B2SeTeZr4 (P-6m2) / PBEsol / D(E) averaged from about 0.2 eV below to about 0.2 eV above E_F: 0.514 states/eV per atom / Voigt–Reuss–Hill shear modulus: 90.50 GPa / E_Hill: 221.8 GPa / stiffness matrix element C11: 224.5 GPa / stiffness matrix element C12: 78.81 GPa / stiffness matrix element C13: 87.82 GPa
BC3Ti4 (Cm) / r2SCAN (remark: doubtful: the cell and its end members may not have kept one structure) / alloy formation enthalpy from the Cmcm parent compounds TiB and TiC: 375.4 meV per atom
Se2TeZn3 (Imm2), -1.5% biaxial strain in the (001) plane / r2SCAN / maximum distance from Zn to its first-shell neighbors: 2.623 angstrom / strain along the (001) plane normal: 1.701 %
intermetallic TaIr2Cu (I4/mmm), +1.6% biaxial strain in the (001) plane / r2SCAN (remark: without LO-TO splitting) / ω_max(Γ): 202 1/cm